DFT results

Y$_5$CS$_5$ [C2/m]
functional: DFT-r2SCAN
E$_{form}$: -2.13 eV per atom